Computed values

[HSE] alpha-Al2O3 (space group R-3c), P on Al's site, charge -1, spin 1/2, about C3 symmetry, nucleus: O with 4 Al at 1.87 to 1.98 Å, 2.9 Å from the atom with the most spin, mean of 3 alike: isotropic ¹⁷O hyperfine coupling a = -14.5 MHz, axial ¹⁷O hyperfine coupling b (A∥ = a + 2b) = -3.12 MHz, quadrupole coupling eQVzz/h of ¹⁷O = 2.30 MHz, field-gradient asymmetry η = 0.41, net spin on the atom (in its Voronoi cell) = 0.029 electrons, net s spin on the atom (in its PAW sphere) = 0.002 electrons
[r²SCAN on HSE06 geometries] monoclinic HZO (HfZrO4) (space group Pc, monoclinic), C_O, polar orthorhombic phase, Hf and Zr in alternate (001) planes, charge +1, spin 1/2, on the O site with 2 Hf and 2 Zr at a mean 2.19 Å, about C1 symmetry, nucleus: O with 2 Hf at 2.13 to 2.23 Å and 2 Zr at 2.15 to 2.24 Å, 2.79 Å from the atom with the most spin (remark: this charge is never the stable one; in a test radical the isotropic part was over 25% off the all-electron value): isotropic ¹⁷O hyperfine coupling a = -9.17 MHz, axial ¹⁷O hyperfine coupling b (A∥ = a + 2b) = -3.11 MHz